Simulation summary

InGaZnO4 in the amorphous phase, O atom (bonded to 4 Zn; 3.15 Å from the defect) at an O vacancy holding one H (charge +1; as H on metal; the missing O was bonded to 1 In, 1 Ga and 1 Zn; nearest metals Ga at 2.0 Å, Zn at 2.0 Å, In at 2.5 Å, Zn at 3.2 Å and In at 3.4 Å) | DFT (r2SCAN) (remark: such values missed their lab check; a learned potential made the glass; the sign means little, as η is near 1) | ¹⁷O NMR quadrupolar coupling parameter C_Q -1.94 MHz | quadrupolar asymmetry parameter ηQ 0.94